Simulation summary

Within r2SCAN+rVV10//rev-vdW-DF2, the reaction SiH3CH3* → CH3* + SiH3* on Ni-terminated δ-Ni2Si(100) (axes b < a < c) precovered with 13.4 Si per nm² (1.05 nm² cell) (remark: the same calculation in rev-vdW-DF2 missed its lab check on clean surfaces' barriers; the surface itself rearranges; it binds differently on the clean surface; the clean surface's value is doubtful) is found to have a TS energy shift, covered minus clean surface, gas-referenced of 2.08 eV.
the reaction Al(C2H5)2(acac)* → Al(C2H5)(acac)* + C2H5* on Al/Ru-terminated RuAl(110) (acac: acetylacetonate) was studied in RPBE//rev-vdW-DF2 (remark: this method puts whole depositions too far uphill), where its ΔE_rxn (species adsorbed separately) equals -0.22 eV.
Within r2SCAN on HSE06 geometries, the C-C pair (C_{O}–C_{O}) in HfZrO₄ [Pc] (polar orthorhombic phase, Hf and Zr in alternate (001) planes, charge +1, spin 1/2, on the O site with 2 Hf and 2 Zr at a mean 2.19 Å and the O site with 2 Hf and 2 Zr at a mean 2.19 Å, about C1 symmetry, nucleus: Zr with 5 O at 2.04 to 2.25 Å and 2 C at 2.24 to 2.27 Å, 2.24 Å from the atom with the most spin) (remark: hardly checked against measurements for such a metal; this charge is never the stable one; the orbital term is left out, and may be large; the isotropic part lacks core polarization; in a test radical the isotropic part was over 25% off the all-electron value) is found to have a ⁹¹Zr anisotropic hyperfine coupling constant b (A∥ = a + 2b) of -9.29 MHz.
An O atom (neighbours Zn at 2.02 Å (which has 5 O), In at 2.14 Å (6 O), In at 2.24 Å (5 O), In at 2.29 Å (5 O)) in amorphous InZnO_x (In/Zn = 5/1) (quenched sample no. 4, free of defects) was studied in LAK ΔSCF on r2SCAN geometries (remark: not checked against measurements; a learned potential made the glass), where its O 1s XPS binding energy shift vs. the mean over O atoms in the defect-free film equals 0.38 eV.
Interstitial F in CuAl [C2/m] (having pushed one Cu off its site, cell with β = 125°) was studied in r2SCAN + defect scattering theory (remark: not checked against measurements; less reliable, as a host atom has left its site), where its Tr(Δρ_0)/(3c) (c → 0) equals 14.8 μΩ cm per at.%, its specific residual resistivity along the a axis (dilute limit) equals 16.8 μΩ cm per at.%, its dρ_0,b/dc (c → 0) equals 12.5 μΩ cm per at.% and its dilute-limit defect resistivity per at.% for current along c equals 13.9 μΩ cm per at.%.
In on Sn's site next to N on O's site in rutile SnO2 [P42/mnm] (in its lowest form at each charge) was studied in DFT (r2SCAN) (remark: the pair may not be bound; the supercell may bias an open shell's anisotropy; not checked against measurements), where its biaxial strain coefficient of the formation energy ((001) plane, tensile strain positive) in charge state -1, Fermi energy at the valence-band maximum equals -117 meV/% and its strain sensitivity of the charged-state formation energy at the VBM, q = -1, uniaxial tensile stress along [100], signed per unit tensile strain equals -24 meV/%.
Within DFT (r2SCAN), the polar Pca2₁ phase of Hf₀.₅Zr₀.₅O₂ with 3.12 cat.% Mg and 6.25 cat.% Ta (stress-free, single Zr₁₅Hf₁₄Ta₂MgO₆₄ special quasirandom structure, collective polarization reversal through the nonpolar tetragonal intermediate) (remark: not checked against measurements) is found to have a ferroelectric switching barrier of 56.7 meV per formula unit, an energy offset of the reversed-polarization state from the starting state, without dopant migration of -1.2 meV per formula unit and a P_s along c (ΔP/2) of 51.6 μC cm⁻².
An O atom (bonded to 4 In; 3.11 Å from the defect) at an O vacancy holding one H (charge +1; as H on metal; the missing O was bonded to 1 In, 1 Ga and 1 Zn; nearest metals Ga at 1.8 Å, Zn at 2.0 Å, In at 2.2 Å, In at 3.3 Å and In at 3.7 Å) in In-Ga-Zn oxide (amorphous, 10:1:1 metal atomic ratio) was studied in LAK on r2SCAN geometries (remark: such values missed their lab check; a learned potential made the glass; the structure isn't a minimum in HSE06), where its oxygen-17 quadrupolar coupling C_Q equals -1.41 MHz.